Computed values

formula & case & theory & remark & result \\
\hline
InGaZnO$_4$ quenched into the amorphous state at 270 K ps⁻¹ & In atom (with a share of the trapped electrons; neighbours O at 2.26, 2.41, 2.52 and 2.54 Å; nearest metal In at 3.18 Å; 2.66 Å from the defect) at interstitial H (charge -1; as a hydroxyl; nearest metals Zn at 2.6 Å, In at 2.7 Å, In at 2.7 Å, In at 2.7 Å and In at 2.9 Å) & HSE06 on r2SCAN geometries & such values missed their lab check, which had only other elements; a learned potential made the glass; it may ionize in a larger cell; metals trap two of the electrons, and in HSE06 such forms are almost never as stable as charge +1 & ¹¹⁵In nuclear quadrupole coupling constant (C_Q) -205 MHz; quadrupolar asymmetry 0.41 \\
amorphous In-Zn oxide (In:Zn = 1:3) & In atom (bonded to 5 O; 2.71 Å from the defect) at an O vacancy holding one H (charge +1; as H on metal; the missing O was bonded to 2 In and 1 Zn; nearest metals Zn at 1.8 Å, In at 2.1 Å, Zn at 2.7 Å, In at 2.7 Å and Zn at 2.9 Å) & LAK on r2SCAN geometries & such values missed their lab check, which had only other elements; a learned potential made the glass; includes a lasting rearrangement of the glass & ¹¹⁵In nuclear quadrupole coupling constant (C_Q) 211 MHz \\
a-In–Ga–Zn–O with cation ratio In:Ga:Zn = 2:1:1 & In atom (neighbours O at 2.04, 2.14, 2.23 and 2.31 Å; H at 1.86 Å; nearest metal In at 3.13 Å; 1.86 Å from the defect) at an O vacancy holding two H (charge 0; as two H on metals; the missing O was bonded to 3 In and 1 Zn; nearest metals In at 2.0 Å, In at 2.2 Å, In at 2.3 Å, Zn at 3.1 Å and Ga at 3.6 Å) & LAK on r2SCAN geometries & such values missed their lab check, which had only other elements; a learned potential made the glass & ¹¹⁵In nuclear quadrupole coupling constant (C_Q) -332 MHz; quadrupolar asymmetry 0.28 \\
amorphous In-Ga-Zn oxide (In:Ga:Zn = 3:1:1) & In atom (bonded to 6 O at 2.03 to 2.36 Å), defect-free, quenched sample 2 & LAK on r2SCAN geometries & such values missed their lab check, which had only other elements; a learned potential made the glass & ¹¹⁵In nuclear quadrupole coupling constant (C_Q) -341 MHz \\
amorphous In-Ga-Zn oxide (In:Ga:Zn = 1:1:2) & In atom (bonded to 6 O at 2.04 to 2.30 Å), defect-free, quenched sample 2 & LAK on r2SCAN geometries & such values missed their lab check, which had only other elements; a learned potential made the glass & ¹¹⁵In nuclear quadrupole coupling constant (C_Q) -298 MHz \\
amorphous In-Ga-O with In:Ga = 3:1 & In atom (bonded to 6 O; 2.93 Å from the defect) at interstitial H (charge +1; as a hydroxyl; nearest metals In at 2.4 Å, Ga at 2.6 Å, In at 2.7 Å, In at 2.9 Å and Ga at 3.2 Å) & r²SCAN & such values missed their lab check, which had only other elements; a learned potential made the glass & ¹¹⁵In nuclear quadrupole coupling constant (C_Q) 279 MHz; quadrupolar asymmetry 0.43 \\
non-crystalline In$_2$O$_3$ & In atom (bonded to 5 O at 2.10 to 2.18 Å), defect-free quenched configuration #1 & r2SCAN with semicore states & such values missed their lab check, which had only other elements; a learned potential made the glass & ¹¹⁵In nuclear quadrupole coupling constant (C_Q) 319 MHz \\
amorphous In-Zn-O with In:Zn = 5:1 & In atom (bonded to 6 O; 3.23 Å from the defect) at interstitial H (charge -1; as H on metal; nearest metals In at 1.9 Å, In at 2.0 Å, In at 2.2 Å, In at 3.2 Å and Zn at 3.3 Å) & HSE06 on r2SCAN geometries & such values missed their lab check, which had only other elements; a learned potential made the glass; usually not the lowest form at this charge & ¹¹⁵In nuclear quadrupole coupling constant (C_Q) -346 MHz \\
a-In–Ga–Zn–O with cation ratio In:Ga:Zn = 4:2:3 & In atom (bonded to 6 O; 2.72 Å from the defect) at an O vacancy holding one H (charge -1; as H on metal; the missing O was bonded to 1 In, 1 Ga and 2 Zn; nearest metals In at 1.4 Å, In at 2.1 Å, In at 2.1 Å, Zn at 3.0 Å and Ga at 3.4 Å) & r²SCAN & such values missed their lab check, which had only other elements; a learned potential made the glass; metals trap two of the electrons, and in HSE06 such forms are almost never as stable as charge +1; the sign means little, as η is near 1 & ¹¹⁵In nuclear quadrupole coupling constant (C_Q) -141 MHz; quadrupolar asymmetry 0.93 \\
amorphous In-Ga-Zn oxide (In:Ga:Zn = 1:3:2) & In atom (bonded to 5 O and 1 H; to 5 O without the defect; 2.23 Å from the defect) at an O vacancy holding two H (charge +2; as one H on metal and a hydroxyl; the missing O was bonded to 2 In and 1 Ga; nearest metals Ga at 1.9 Å, In at 2.1 Å, In at 2.2 Å, Ga at 3.2 Å and Ga at 3.2 Å) & HSE06 on r2SCAN geometries & such values missed their lab check, which had only other elements; a learned potential made the glass & ¹¹⁵In nuclear quadrupole coupling constant (C_Q) 401 MHz \\
amorphous In-Ga-Zn oxide (In:Ga:Zn = 10:1:1) & In atom (bonded to 6 O; 3.96 Å from the defect) at an O vacancy holding one H (charge -1; as H on metal; the missing O was bonded to 2 In and 1 Ga; nearest metals Ga at 2.0 Å, In at 2.7 Å, In at 3.0 Å, In at 3.1 Å and In at 3.4 Å) & r²SCAN & such values missed their lab check, which had only other elements; a learned potential made the glass; it may ionize in a larger cell; metals trap two of the electrons, and in HSE06 such forms are almost never as stable as charge +1; includes a lasting rearrangement of the glass & ¹¹⁵In nuclear quadrupole coupling constant (C_Q) 157 MHz; quadrupolar asymmetry 0.78 \\
amorphous In-Ga oxide (In:Ga = 1:1) & In atom (bonded to 6 O at 2.07 to 2.41 Å), defect-free, quenched sample 1 & r²SCAN & such values missed their lab check, which had only other elements; a learned potential made the glass; the sign means little, as η is near 1 & ¹¹⁵In nuclear quadrupole coupling constant (C_Q) 201 MHz; quadrupolar asymmetry 0.94 \\
amorphous In-Zn-O with In:Zn = 1:2 & In atom (bonded to 6 O at 2.11 to 2.41 Å), defect-free quenched configuration #2 & r²SCAN & such values missed their lab check, which had only other elements; a learned potential made the glass & ¹¹⁵In nuclear quadrupole coupling constant (C_Q) -218 MHz; quadrupolar asymmetry 0.87 \\
amorphous In-Ga-O with In:Ga = 1:2 & In atom (bonded to 5 O and 1 H; to 5 O without the defect; 2.10 Å from the defect) at an O vacancy holding one H (charge -1; as H on metal; the missing O was bonded to 4 In; nearest metals In at 2.0 Å, In at 2.1 Å, In at 2.2 Å, In at 2.8 Å and Ga at 3.3 Å) & r²SCAN & such values missed their lab check, which had only other elements; a learned potential made the glass; metals trap two of the electrons, and in HSE06 such forms are almost never as stable as charge +1 & ¹¹⁵In nuclear quadrupole coupling constant (C_Q) -112 MHz; quadrupolar asymmetry 0.68 \\
a-In–Ga–Zn–O with cation ratio In:Ga:Zn = 5:1:6 & In atom (bonded to 5 O; 3.97 Å from the defect) at an O vacancy holding one H (charge +1; as H on metal; the missing O was bonded to 3 In; nearest metals In at 2.1 Å, In at 2.3 Å, In at 2.6 Å, In at 2.9 Å and In at 3.3 Å) & HSE06 on r2SCAN geometries & such values missed their lab check, which had only other elements; a learned potential made the glass & ¹¹⁵In nuclear quadrupole coupling constant (C_Q) 168 MHz \\